[r²SCAN] CaRhAsO6 [P-31c]: Curie temperature = 139 K, mean field temperature = 273 K, Curie Weiss temperature = 273 K, magnon bandwidth = 113 meV, spin wave stiffness = 105 meV Å², exchange stiffness = 0.77 pJ/m
[r²SCAN] hexagonal Hf₆FeIn₂ [P-62m, No. 189]: states at Fermi level with spin-orbit coupling = 0.85 per eV per atom
[r²SCAN] LiAu3 [Pm-3m]: bulk modulus = 114 GPa
[r²SCAN] rhombohedral Li₂GdIO₆ [R-3, No. 148]: shear modulus = 63.1 GPa, Young's modulus = 159 GPa, Poisson ratio = 0.26, density = 5.54 g/cm³, hydrostatic bulk modulus = 112 GPa, universal anisotropy index = 0.93
[r2SCAN+rVV10] rhombohedral PdGe₂Te₄ [R-3m, No. 166]: bulk modulus = 37 GPa
[r2SCAN+rVV10] monoclinic Rb₃Th₂PuSe₆ [C2/m, No. 12]: net moment = 0.00 μB/atom
[r²SCAN] KDyP4O12 [C2/c]: bulk over shear modulus = 1.17, longitudinal sound speed = 4.75 km/s, transverse sound speed = 3.00 km/s, mean sound speed = 3.30 km/s, Debye temperature = 418 K, minimum lattice thermal conductivity = 1.1 W/(m K)
[r²SCAN] orthorhombic ordered W₀.₂₅Mo₀.₇₅Cr [Pmmm, No. 47]: volume = 13.6 Å³/atom
[r2SCAN+rVV10] monoclinic C₇H₉BO₃ [P2₁/c, No. 14]: mean Bader basin volume (C) = 10.3 Å³, mean Bader basin volume (H) = 5.0 Å³, mean Bader basin volume (B) = 2.1 Å³, mean Bader basin volume (O) = 16.3 Å³
[r²SCAN] monoclinic KAmO₄ [C2/c, No. 15]: mean Bader charge (K) = 0.88 e, mean Bader charge (Am) = 2.63 e, mean Bader charge (O) = -0.88 e
[r²SCAN] tetragonal Ti₃B₂ [P4/mbm, No. 127]: resistivity times mean free path along worst axis = 27.4 ×10⁻¹⁶ Ω m²
[r2SCAN+U] monoclinic CsNaNpBr₅ [C2/c, No. 15]: energy above hull = 49 meV/atom, density = 3.96 g/cm³
[r²SCAN] Sr6N3H2Cl [P-3m1]: energy above hull = 2 meV/atom, cohesive energy = 3.66 eV/atom, density = 4.01 g/cm³
[r2SCAN shifted to the HSE06 gap] tetragonal DyPS₄ [I4₁/acd, No. 142] (remark: 4f levels left out): onset of direct absorption at 1 per μm = 3.27 eV, calculated onset above band gap = 0.06 eV, onset of direct absorption at 10 per μm = 4.14 eV, direct absorption at 589 nm = 0.00 per μm, efficiency of an ideal solar cell 0.5 μm thick by direct absorption = 2.2 %
[r2SCAN+U] CrRuO4 [I41md]: mean Bader basin volume (Cr) = 7.4 Å³, mean Bader basin volume (Ru) = 9.9 Å³, mean Bader basin volume (O) = 11.1 Å³
[r²SCAN] tetragonal CaIrGa₅ [P4/mmm, No. 123]: states at the Fermi level per eV per atom of its element (Ca 3d) = 0.27, states at the Fermi level per eV per atom of its element (Ir 5d) = 0.31, states at the Fermi level per eV per atom of its element (Ga 4s) = 0.039, states at the Fermi level per eV per atom of its element (Ga 4p) = 0.23